Calculated properties

diamond (C), substitutional palladium, total magnetic moment 1 μB for q = +1 and 2 μB for q = 0 / DD-r2SCAN (remark: the spin is unsure) / mass-weighted displacement ΔQ between charge states +1 and 0: 1.41 amu^½ Å / maximum atomic displacement between charge states +1 and 0: 0.11 Å
neighbouring pair of N_Te substitutions in the same Te sublayer of a free-standing 2H-MoTe2 monolayer / r2SCAN+rVV10 (remark: a lower bound, as the guest's own compounds aren't counted; not checked against measurements) / energy of formation when neutral, molybdenum-rich, taking nitrogen from N2 gas: 0.78 eV / energy of formation when neutral, tellurium-rich, taking nitrogen from N2 gas: 1.44 eV
wurtzite GaN, complex formed by an iron-for-gallium substitution and a phosphorus-for-nitrogen substitution, charge +1, spin 2, about C3v symmetry, nucleus: P with 1 Fe at 2.22 Å and 3 Ga at 2.26 Å, part of the defect, 2.22 Å from the atom with the most spin / r2SCAN on HSE06 geometries (remark: may be spin-contaminated; the isotropic part lacks core polarization) / isotropic hfcc a(³¹P): -3.27 MHz / ³¹P dipolar HFC A_dip (A∥ = A_iso + 2A_dip): -19.5 MHz
gas-phase dissociation SbH2(OtBu)⁺ → SbH(OtBu) + H⁺ / ωB97M-V//ωB97X-D3(BJ) (remark: not checked against measurements; the ion is at best metastable) / dissociation energy D_0: 7.51 eV
SiO2(101) (α-cristobalite, 4.9 single silanols/nm²), band of the Hf-N stretch of N bonded to two C and Hf (mixed with the skeletal bend at N bonded to two C and Hf; the lower in wavenumber of 2 such; one mode per cell) at the reacting site before the step O-Hf(C5H5)(NMe2)2* → O-HfH(C5H5)(NMe2)* + MeN=CH2 (earlier: HfCp(NMe2)3 binds at O-H and loses NMe2 as HNMe2), slab model with a cell area of 1.6 nm² / r2SCAN+rVV10 (remark: such values missed their lab check in r2SCAN+rVV10) / harmonic vibrational frequency: 498 cm^-1 / harmonic vibrational frequency upon H-to-D isotopic substitution: 438 cm^-1
HF/Si(100) at a coverage of 6.8 HF per nm² (starting from the clean p(2×2) buckled-dimer surface), recoil ejection of F from the surface, F recoil perpendicular to and away from the surface, outermost site, 1 F–Si surface bond, cell area 1.18 nm², 0 K / r2SCAN molecular dynamics (remark: this method missed its lab check on differences between elements' cohesive energies) / recoil energy threshold for removal of F as F3Si: 7.09 eV
amorphous oxide of In and Ga in the atomic ratio 1:1, Ga atom (bonded to 4 O; 3.65 Å from the defect) at two interstitial H from a split H2 (charge 0; as one H on metal and a hydroxyl; the metals nearest to either H are In at 1.8 Å, Ga at 2.3 Å, In at 2.7 Å, In at 2.7 Å and In at 2.8 Å) / r2SCAN meta-GGA (remark: not checked against measurements; a learned potential made the glass; with the core hole its sign may differ) / initial-state gallium 1s core-electron binding energy minus its mean value in the film without defects: 0.04 eV / initial-state Ga 1s core-level shift (CLS) from the same atom's binding energy in the pristine structure: 0.05 eV
the reaction AlCl3* → AlCl2* + Cl* on Al/Sc-terminated Al3Sc(111) precovered with 2.5 Me-amd per nm², 2.03 nm² cell, Me-amd: N,N'-dimethylacetamidinate / r2SCAN+rVV10//rev-vdW-DF2 (remark: the same calculation in rev-vdW-DF2 missed its lab check on clean surfaces' barriers; the saddle has no imaginary mode on a rigid slab; the layer rearranges into a higher form than its reference, and a lower one may exist; the clean surface's cell may differ in width) / coverage-induced shift of the transition-state energy from its clean-surface value, both relative to the gas phase: 0.35 eV
breaking of the gallium-nitrogen (Ga-N) bond of the GaN model cluster Ga(OH)2(H2O)-NHGa(OH)2(H2O) by ethanedioic acid in water, 3 additional explicit H₂O, etchant at 1 mol L⁻¹, path starting with binding of the new group at the metal center / PBE0-D3(BJ)/SMD//B3LYP-D4 (remark: this method missed its lab check; includes the metal's uptake of water; the metal may hold too few waters; forms with a further bridge, which can be much lower, were left out) / ΔGRC relative to isolated reactants (T = 25 °C): -30.9 kJ/mol / Gibbs free energy of the first transition state (Ga-O bond formation and H transfer) relative to the separated reactants at 25 °C: -6.1 kJ/mol / ΔG(separated reactants → transition state 2) for forming the Ga–O bond at 25 °C: -31.1 kJ/mol
gaseous MoH2(EtCp)(SiH3) / ωB97X-D3(BJ) / net dipole moment: 2.45 D
Rh(hfac)(CO)2 adsorbed on Rh(111) precovered with 7.6 H per nm², 1.57 nm² cell, hfac: hexafluoroacetylacetonate / rev-vdW-DF2 / max. C-C bond length (adsorbate): 1.55 Å / largest C-F bond length inside the adsorbate: 1.36 Å
otherwise H-covered Ge(001) with a (2×1) reconstruction, reaction F* + H* → HF(g) (recombinative desorption) at facing atoms of two dimer rows (Ge-F and Ge-H), 2.56 nm² simulation cell / r2SCAN+rVV10 / zero-point energy difference between transition state and initial state: -0.11 eV
hexagonal GeO2, complex formed by an aluminum-for-germanium substitution and a phosphorus-for-germanium substitution, charge 0, C1 symmetry, local vibrational mode: the 3rd highest of 12, mainly a stretch of O-P / r2SCAN meta-GGA (remark: its lab check passed, but had no case like this) / harmonic frequency: 1052 cm^-1 / ω_harm (¹⁶O→¹⁸O, one O at 1.55 Å from defect P): 1014 cm^-1
neutral Ge–Si bond hydrolysis in Ge(SiH3)(OH)2–SiH3 (SiGe cluster model) in water, microsolvated with 1 extra H2O, in neat H2O, adduct-free direct route / ωB97M-V/SMD//B3LYP-D4 (remark: this method missed its lab check; ωB97M-V's barriers for Ge and SiGe are far above those from measured etch rates) / gas-phase electronic contribution to ΔG‡ at 25 °C: 138.3 kJ/mol / solvation part of ΔG_act (continuum model, T = 25 °C): -8.7 kJ/mol / ZPE part of the Gibbs barrier (25 °C): 0.4 kJ/mol / thermal enthalpy component of the free energy barrier at 25 °C: -1.4 kJ/mol / entropic component of the activation free energy (−TΔS, 25 °C): 37.7 kJ/mol
bare NiSi(010), in the setting Pnma, whose b is the shortest axis, C atom (bonded to 2 H and 2 C) of intact adsorbed CpH, coverage 0.89 per nm² / r2SCAN ΔSCF on r2SCAN+rVV10 geometries (remark: its lab check passed, but had no case like this; the thin slab distorts; the surface is metastable, as it has a lower form) / C 1s BE (vs. EF, one-point calibration to experiment): 284.46 eV
HfO2(-111) (monoclinic, clean surface), one impact of a neutral 50 eV Xe atom, 0 K slab, normal-incidence trajectory whose line lies 0.80 Å from O 1.2 Å under the top and 1.59 Å from Hf 1.2 Å under the top, taken at the projectile's force maximum / r2SCAN molecular dynamics (remark: one trajectory, not a mean) / force acting on the projectile: 39.6 eV/Å / instantaneous distance of the projectile from the nearest hafnium atom: 1.95 Å / projectile depth coordinate measured from the host's highest atom (positive into the solid): 0.22 Å / projectile kinetic energy Ek: 21.22 eV
a-InGaZnO (In:Ga:Zn = 2:3:1), Ga atom (neighbours O at 1.84, 1.85 and 1.89 Å; H at 1.55 Å; nearest metal Ga at 3.00 Å; 1.55 Å from the defect) at an O vacancy holding two H (charge 0; as two H on metals; the missing O was bonded to 1 In and 2 Ga; nearest metals In at 1.9 Å, Ga at 2.0 Å, Ga at 2.5 Å, Ga at 3.2 Å and Ga at 3.6 Å) / LAK on r2SCAN geometries (remark: such values missed their lab check; a learned potential made the glass; includes a lasting rearrangement of the glass) / ⁷¹Ga quadrupole coupling constant (C_Q): -19.0 MHz / quadrupolar asymmetry parameter ηQ: 0.27
gaseous SnCl3(NHMe), name: trichloro(methylamido)tin / G0W0@ωB97X-D3(BJ)//ωB97X-D3(BJ) (remark: not checked against measurements) / vertical ionization energy from occupied level 2 (counted from the HOMO, degenerate levels as one): 12.1 eV / vertical ionization energy from occupied level 3 (counted from the HOMO, degenerate levels as one): 12.2 eV / vertical ionization energy from occupied level 4 (counted from the HOMO, degenerate levels as one): 12.4 eV / vertical ionization energy from occupied level 5 (counted from the HOMO, degenerate levels as one): 13.4 eV / vertical ionization energy from occupied level 6 (counted from the HOMO, degenerate levels as one): 13.8 eV / vertical ionization energy from occupied level 7 (counted from the HOMO, degenerate levels as one): 15.0 eV
TiN(111) with a full monolayer of NH in the next-layer N positions, reaction N-H* + WF6 → N-WF5* + HF (first ligand exchange), 0.93 nm² simulation cell / transition-state theory on RPBE//r2SCAN+rVV10 (remark: r2SCAN+rVV10 missed its lab check on barriers; a higher saddle may lie on the way; a lower path may exist) / lg(r/s⁻¹) per free surface site, gas → TS, 1 Torr, 200 °C: -18.3 / lg(r/s⁻¹) per free surface site, gas → TS, 1 Torr, 300 °C: -14.9 / lg(r/s⁻¹) per free surface site, gas → TS, 1 Torr, 400 °C: -12.5 / log₁₀ of the first-order rate constant for reaction from the adsorbed state, in s⁻¹, at 100 °C: -19.8 / log₁₀ of the first-order rate constant for reaction from the adsorbed state, in s⁻¹, at 200 °C: -13.3 / log₁₀ of the first-order rate constant for reaction from the adsorbed state, in s⁻¹, at 300 °C: -9.1
amorphous oxide of In and Zn in the atomic ratio 5:1, In atom (bonded to 6 O; 2.72 Å from the defect) at interstitial H (charge -1; as a hydroxyl; nearest metals Zn at 2.5 Å, Zn at 2.6 Å, In at 2.7 Å, In at 2.7 Å and In at 2.8 Å) / r2SCAN meta-GGA (remark: such values missed their lab check, which had only other elements; a learned potential made the glass; it may ionize in a larger cell; metals trap two of the electrons, and in HSE06 such forms are almost never as stable as charge +1) / ¹¹⁵In nuclear quadrupole coupling constant (C_Q): 144 MHz / quadrupolar asymmetry parameter ηQ: 0.69
reaction Cu(hfac)* → Cu* + hfac* on Al/Cu-terminated θ-CuAl2(101), hfac: hexafluoroacetylacetonate / harmonic transition-state theory on optB88-vdW//rev-vdW-DF2 (remark: the same calculation in rev-vdW-DF2 missed its lab check on barriers; the surface itself rearranges; the saddle has no imaginary mode on a rigid slab; the barrier may be far too high, as the path may not begin at the reactant's lowest pose) / log10 of the reverse rate constant in s⁻¹ at 300 °C, per site at unit coverages: 8.3
an O vacancy with added H near the interface of Al2O3 on In-terminated InP(001), 0.1 Å into the amorphous Al2O3 from interface 1, the upper cation-terminated (001) face of InP against Al2O3 / HSE06 hybrid DFT (remark: one site in one model; the passivant doesn't stay bonded at the defect; a nearby site is lower; a lower state of another sort isn't counted; includes a wider rearrangement of the stack; this method missed its lab check) / (+3/+1) charge transition level above the VBM of InP: 0.95 eV
Mg_5 on clean β-Si3N4(0001), lowest-energy structure found, unreacted with the surface / DFT (PBEsol) (remark: the same calculation in r2SCAN+rVV10 missed its lab check; the surface is metastable, as it has a lower form; the flat form isn't level) / energy per metal atom referenced to the bulk phase of the metal: -1.33 eV / E_bind per atom, free-atom reference (positive = stable): 3.04 eV / reaction energy for dissociation into adsorbed fragments of 3 and 2 atoms: -0.60 eV
lone Co atom adsorbed on Cu(110) with both in-plane lattice constants expanded by 3% / transition-state theory on RPBE with r2SCAN+rVV10's prefactor (remark: not checked against measurements; the adatom is metastable, as it's lower once it enters or rearranges the surface; the prefactor is assumed, and may be tenfold off) / exchange frequency per pathway with a surface atom at 25 °C: 1.5e+07 s⁻¹ / exchange frequency per pathway with a surface atom at 100 °C: 1.7e+08 s⁻¹ / exchange frequency per pathway with a surface atom at 250 °C: 2.6e+09 s⁻¹ / exchange frequency per pathway with a surface atom at 400 °C: 1.2e+10 s⁻¹